DFT results

| crystal | symmetry | system | method | result |
|---|---|---|---|---|
| WRu2 | I41/amd | (001) surface, 17.6 Å film | MVS | density of states N(E) averaged over approximately EF ± 0.2 eV 0.819 states/eV per atom |
| CoFeNi₄ | Pmm2 | (110)-oriented surface, 6.0-Å-thick slab | DFT (PBEsol) | density of states N(E) averaged over approximately EF ± 0.2 eV 1.241 states/eV per atom; highest spin moment of any atom 2.861 Bohr magnetons |